We ran SG4 on MgSc₂Sn in P4/mmm, no. 123 and found that its enthalpy of formation is -0.49 eV/atom.
We ran WC on LaBi2O4Br in P4/mmm (-1.6% uniaxial strain along [100]) and found that its strain energy per atom is 1.716 meV atom⁻¹ and its axial stress under uniaxial loading (tensile positive) is -1.861 GPa.
When GeSi₃ in R3̄, no. 148 (+0.5% biaxial strain parallel to (0001)) is calculated with DFT-r2SCAN, the relative change in the (0001) interplanar spacing is -0.198 %.
We ran DFT-PBEsol on LaCoGa₅ in P4/mmm, no. 123 and found that its enthalpy of formation is -0.45 eV/atom.